- Zr4CN3 [Cmmm]: MS0 near-Fermi-level density of states (DOS, window half-width ≈ 0.2 eV) 0.284 states/eV per atom
- Y3RuZn3Ge2 [P-62m, #189]: DFT (PBEsol) atomic volume 19 Å^3/atom
- Al3Ga2P2As3 [Cm]: GFN1-xTB (tight binding) atomic volume 22 Å^3/atom
- ThCr2Si2-type BaPd2As2: DFT (r2SCAN) near-Fermi-level density of states (DOS, window half-width ≈ 0.2 eV) 0.436 states/eV per atom
- HfNb6C2N5 [Imm2, #44]: DFT (PBEsol) formation energy per atom -1.1 eV per atom
- stannite Ag2ZnSiSe4 [I-42m, #121], (001) plane strained biaxially by -1.5%: hybrid DFT (HSE06) calculated energy gap 1.4 eV
- KNCO [R3m, #160]: DFT (PBEsol) electron effective mass m* 0.67 m_e
- TaOsAgO6 [P312, #149], (0001) plane strained biaxially by -2%: OFR2 total magnetic moment per atom 0.2 Bohr magnetons per atom
- LiNbRhTl [F-43m, #216]: hybrid DFT (HSE06) atomic volume 16 Å^3/atom
- Fe8Co3Pt2Ni3 [Amm2], +1.6% biaxial strain in the (100) plane, other dimensions held: DFT (PBEsol) near-Fermi-level density of states (DOS, window half-width ≈ 0.4 eV) 1.011 states/eV per atom, spin polarization ratio near the Fermi energy -44.76 %, highest spin moment of any atom 2.728 μ_B, E_strain 8.672 meV/atom, average in-plane normal stress (+ tensile, − compressive) 7.172 GPa
- NiSi2P3 [Imm2, #44], +3% [001] uniaxial strain: PBEsol+DMFT largest screened d-shell local moment in the paramagnetic phase 0.079 μ_B, largest unscreened (instantaneous) d-shell local moment 0.981 μ_B, quasiparticle mass renormalisation 1.264
- In3Ga2P4As [I-4m2]: DFT (r2SCAN) atomic volume 24 Å^3/atom